DFT results

1. short-circuited TiN(111)/ZrO₂(001)/TiN(111) capacitor with a polar Pca2_1 film and Ti-terminated electrodes, 8 cation planes thick, rock-salt TiN strained to fit the film, abrupt single-domain model, polarization counted from cubic fluorite, with 1/2 O removed and 1/2 N added for each outermost cation at its top interface, polarized away from the top interface: spin-polarized r2SCAN+rVV10 on geometries relaxed without spin (remark: not checked against measurements; includes any change in the interface's reconstruction) energy change from the stoichiometric interface (relative to O2 and N2 at 0 K, uncorrected) 2.05 eV per O replaced